First-principles data

Calculations on an O atom (neighbours Ga at 1.81 Å (which has 4 O), Zn at 1.93 Å (4 O), Zn at 2.02 Å (5 O), Zn at 2.10 Å (5 O)) in gallium zinc oxide (amorphous, 1 Ga per 2 Zn) (quenched structure 3, no defects, broadening of 1 eV, energy axis shifted so the ZnO peak matches experiment) with r2SCAN with a full core hole (remark: such values missed their lab check; a learned potential made the glass) yield an onset of the O K-edge absorption (where the cross-section reaches 0.25 Mb) of 532.14 eV, a centroid of the O K-edge absorption (over 528 to 548 eV) of 539.02 eV, a peak energy of the O K-edge absorption (1st of 4 peaks) of 534.9 eV, a peak energy of the O K-edge absorption (2nd of 4 peaks) of 537.2 eV, a peak energy of the O K-edge absorption (3rd of 4 peaks) of 540.7 eV and a peak energy of the O K-edge absorption (4th of 4 peaks) of 542.3 eV.

With LAK with a full core hole on r2SCAN geometries, we obtain for an O atom (neighbours Ga at 1.83 Å (which has 4 O), Ga at 1.86 Å (4 O), In at 2.15 Å (6 O)) in indium gallium oxide (amorphous, 1 In per 5 Ga) (quenched structure 6, no defects, broadening of 1 eV, energy axis shifted so the ZnO peak matches experiment) (remark: such values missed their lab check; a learned potential made the glass) an onset of the O K-edge absorption (where the cross-section reaches 0.25 Mb) of 532.75 eV, a centroid of the O K-edge absorption (over 528 to 548 eV) of 538.73 eV, a peak energy of the O K-edge absorption (1st of 4 peaks) of 534.6 eV, a peak energy of the O K-edge absorption (2nd of 4 peaks) of 537.1 eV, a peak energy of the O K-edge absorption (3rd of 4 peaks) of 540.6 eV and a peak energy of the O K-edge absorption (4th of 4 peaks) of 547.3 eV.

With LAK with a full core hole on r2SCAN geometries, we obtain for an O atom (neighbours Ga at 1.82 Å (which has 5 O), Zn at 1.91 Å (4 O), Zn at 1.93 Å (5 O)) in non-crystalline In–Ga–Zn oxide with [In]:[Ga]:[Zn] = 3:2:1 (quenched structure 4, no defects, broadening of 1 eV, energy axis shifted so the ZnO peak matches experiment) (remark: such values missed their lab check; a learned potential made the glass) an onset of the O K-edge absorption (where the cross-section reaches 0.25 Mb) of 532.43 eV, a centroid of the O K-edge absorption (over 528 to 548 eV) of 538.68 eV, a peak energy of the O K-edge absorption (1st of 3 peaks) of 534.8 eV, a peak energy of the O K-edge absorption (2nd of 3 peaks) of 540.4 eV and a peak energy of the O K-edge absorption (3rd of 3 peaks) of 544.4 eV.

With LAK with a full core hole on r2SCAN geometries, we obtain for an O atom (neighbours Zn at 1.91 Å (which has 4 O), Zn at 1.94 Å (4 O), Zn at 1.97 Å (4 O), Zn at 2.01 Å (5 O)) in non-crystalline In–Ga–Zn oxide with [In]:[Ga]:[Zn] = 1:3:2 (quenched structure 5, no defects, broadening of 1 eV, energy axis shifted so the ZnO peak matches experiment) (remark: such values missed their lab check; a learned potential made the glass) an onset of the O K-edge absorption (where the cross-section reaches 0.25 Mb) of 531.98 eV, a centroid of the O K-edge absorption (over 528 to 548 eV) of 538.97 eV, a peak energy of the O K-edge absorption (1st of 4 peaks) of 534.7 eV, a peak energy of the O K-edge absorption (2nd of 4 peaks) of 536.8 eV, a peak energy of the O K-edge absorption (3rd of 4 peaks) of 540.3 eV and a peak energy of the O K-edge absorption (4th of 4 peaks) of 542.2 eV.

Calculations on the mean spectrum of 8 random O atoms in indium gallium oxide (amorphous, 2 In per 1 Ga) (quenched structure 3, no defects, broadening of 1 eV, energy axis shifted so the ZnO peak matches experiment) with r2SCAN with half a core hole (remark: such values missed their lab check; a learned potential made the glass) yield an onset of the O K-edge absorption (where the cross-section reaches 0.25 Mb) of 531.38 eV, a centroid of the O K-edge absorption (over 528 to 548 eV) of 538.53 eV, a peak energy of the O K-edge absorption (1st of 3 peaks) of 533.2 eV, a peak energy of the O K-edge absorption (2nd of 3 peaks) of 536.3 eV and a peak energy of the O K-edge absorption (3rd of 3 peaks) of 539.1 eV.

With r2SCAN with a full core hole, we obtain for the O atom (of those within 4 Å) whose 1s level changes most at an O vacancy (charge +2) in gallium zinc oxide (amorphous, 1 Ga per 5 Zn) (remark: such values missed their lab check; a learned potential made the glass; some sites include a lasting rearrangement of the glass) an onset of the O K-edge absorption (where the cross-section reaches 0.25 Mb, with 1 eV broadening, calibrated to ZnO's measured peak, mean over 29 sites) of 531.90 eV, an onset of the O K-edge absorption (where the cross-section reaches 0.25 Mb, with 1 eV broadening, calibrated to ZnO's measured peak, lowest of 29 sites) of 530.92 eV, an onset of the O K-edge absorption (where the cross-section reaches 0.25 Mb, with 1 eV broadening, calibrated to ZnO's measured peak, highest of 29 sites) of 532.67 eV, a scatter (1σ) of the onset of the O K-edge absorption (over 29 sites) of 0.43 eV, an onset of the O K-edge absorption (where the cross-section reaches 0.25 Mb, with 1 eV broadening, calibrated to ZnO's measured peak, mean over the 5 sites where it's bonded to 1 Ga and 2 Zn) of 531.64 eV and an onset of the O K-edge absorption (where the cross-section reaches 0.25 Mb, with 1 eV broadening, calibrated to ZnO's measured peak, mean over the 12 sites where it's bonded to 1 Ga and 3 Zn) of 532.08 eV.

Calculations on an O atom (neighbours Zn at 1.98 Å (which has 5 O), In at 2.06 Å (5 O), In at 2.24 Å (6 O)) in indium zinc oxide (amorphous, 2 In per 1 Zn) (quenched structure 3, no defects, broadening of 1 eV, energy axis shifted so the ZnO peak matches experiment) with r2SCAN with a full core hole (remark: such values missed their lab check; a learned potential made the glass) yield an onset of the O K-edge absorption (where the cross-section reaches 0.25 Mb) of 531.04 eV, a centroid of the O K-edge absorption (over 528 to 548 eV) of 538.09 eV, a peak energy of the O K-edge absorption (1st of 2 peaks) of 534.4 eV and a peak energy of the O K-edge absorption (2nd of 2 peaks) of 538.5 eV.

With r2SCAN with a full core hole, we obtain for an O atom (neighbours Zn at 1.92 Å (which has 4 O), Zn at 1.97 Å (4 O), Zn at 2.13 Å (4 O), In at 2.17 Å (6 O)) in amorphous InGaZnO4 of low density (5.24 g/cm³) (defect-free, quenched sample 5, 1 eV broadening, energy scale calibrated to ZnO's measured peak) (remark: such values missed their lab check; a learned potential made the glass) an onset of the O K-edge absorption (where the cross-section reaches 0.25 Mb) of 532.08 eV, a centroid of the O K-edge absorption (over 528 to 548 eV) of 538.49 eV, a peak energy of the O K-edge absorption (1st of 2 peaks) of 534.6 eV and a peak energy of the O K-edge absorption (2nd of 2 peaks) of 540.6 eV.

With r2SCAN with half a core hole, we obtain for an O atom (neighbours Ga at 2.04 Å (which has 5 O), In at 2.14 Å (5 O), In at 2.26 Å (6 O), In at 2.26 Å (5 O); 2.24 Å from the defect) at an O vacancy (charge +2; the missing O was bonded to 3 In and 1 Ga; nearest metals In at 2.3 Å, In at 2.3 Å, Ga at 2.5 Å, In at 2.9 Å and Ga at 3.6 Å) in indium gallium oxide (amorphous, 1 In per 2 Ga) (broadened by 1 eV, energy scale aligned to the experimental peak of ZnO) (remark: such values missed their lab check; a learned potential made the glass; includes a lasting rearrangement of the glass) an onset of the O K-edge absorption (where the cross-section reaches 0.25 Mb) of 531.89 eV, a centroid of the O K-edge absorption (over 528 to 548 eV) of 538.24 eV, a peak energy of the O K-edge absorption (1st of 3 peaks) of 533.7 eV, a peak energy of the O K-edge absorption (2nd of 3 peaks) of 539.1 eV and a peak energy of the O K-edge absorption (3rd of 3 peaks) of 544.1 eV.

Calculations on an O atom (neighbours Ga at 1.82 Å (which has 4 O), Ga at 1.83 Å (4 O), Zn at 2.02 Å (4 O); 2.28 Å from the defect) at an O vacancy (charge +2; the missing O was bonded to 3 Ga; nearest metals Ga at 2.3 Å, Ga at 2.4 Å, Ga at 2.7 Å, Zn at 2.9 Å and Ga at 3.1 Å) in amorphous Ga-Zn oxide (Ga:Zn = 2:1) (1 eV broadening, energy scale calibrated to ZnO's measured peak) with LAK with a full core hole on r2SCAN geometries (remark: such values missed their lab check; a learned potential made the glass; includes a lasting rearrangement of the glass) yield an onset of the O K-edge absorption (where the cross-section reaches 0.25 Mb) of 532.63 eV, a centroid of the O K-edge absorption (over 528 to 548 eV) of 538.74 eV, a peak energy of the O K-edge absorption (1st of 2 peaks) of 535.6 eV and a peak energy of the O K-edge absorption (2nd of 2 peaks) of 546.4 eV.

With r2SCAN with a full core hole, we obtain for an O atom (neighbours In at 2.07 Å (which has 6 O), In at 2.08 Å (6 O), In at 2.09 Å (6 O)) in amorphous In-Ga-Zn oxide (In:Ga:Zn = 10:1:1) (defect-free, quenched sample 6, 1 eV broadening, energy scale calibrated to ZnO's measured peak) (remark: such values missed their lab check; a learned potential made the glass) an onset of the O K-edge absorption (where the cross-section reaches 0.25 Mb) of 531.71 eV, a centroid of the O K-edge absorption (over 528 to 548 eV) of 538.11 eV, a peak energy of the O K-edge absorption (1st of 2 peaks) of 533.7 eV and a peak energy of the O K-edge absorption (2nd of 2 peaks) of 538.1 eV.

With r2SCAN with half a core hole, we obtain for an O atom (neighbours Ga at 1.84 Å (which has 4 O), Zn at 1.98 Å (4 O), Zn at 2.04 Å (4 O), Zn at 2.21 Å (4 O)) in amorphous Ga-Zn oxide (Ga:Zn = 1:1) (defect-free, quenched sample 1, 1 eV broadening, energy scale calibrated to ZnO's measured peak) (remark: such values missed their lab check; a learned potential made the glass) an onset of the O K-edge absorption (where the cross-section reaches 0.25 Mb) of 532.57 eV, a centroid of the O K-edge absorption (over 528 to 548 eV) of 538.92 eV, a peak energy of the O K-edge absorption (1st of 2 peaks) of 536.0 eV and a peak energy of the O K-edge absorption (2nd of 2 peaks) of 544.4 eV.